When the (100) surface of TiAl3N4 (I4/mmm) (8.2 Å film) is calculated with optB88-vdW (remark: doubtful: it includes the strain energy of another functional's geometry), the surface energy is 1.50 J/m2. When the Li3SbNi2O6 (010) surface (C2/m) (d_slab = 8.9 Å) is calculated with HISS (remark: doubtful: it includes the strain energy of another functional's geometry), the surface energy is 1.31 J/m2. We ran LDA on the (110) surface of FePdNi4 (C2/m) (6.4 Å film) (remark: doubtful: it includes the strain energy of another functional's geometry) and found that its surface energy is 3.09 J/m2. We ran GGA-PBEsol on the AlAg2Y (110) surface (Fm-3m) (d_slab = 9.5 Å) and found that its surface energy is 1.23 J/m2.